DFT results

The (021) surface plane of HfPbS₃ [Cmcm] was studied in r2SCAN+rVV10, where its specific surface energy equals 0.54 J m⁻².